P63/mmc LaSeF(10-12) on P63/mmc YSF(0001), fit 4 by r2SCAN+rVV10 with HSE06 band edges -> VBO (LaSeF relative to YSF) 0.679 eV, CBO (LaSeF relative to YSF) -0.407 eV
BaWN3 (P21/c) by r2SCAN -> driving force (−ΔE) for reaction with solid copper 0.00 eV per Cu atom, first-stage gravimetric Cu uptake capacity 0.0 %